DFT results

Compound	Space group	Theory	Density of states within about 0.4 eV of the Fermi level [states/eV per atom]	Largest spin moment on one atom [μB]	Largest orbital moment on one atom, in size [μB]
cubic PuZn₂	Fd3̄m, cubic	LDA+SOC	1.639	4.537	2.113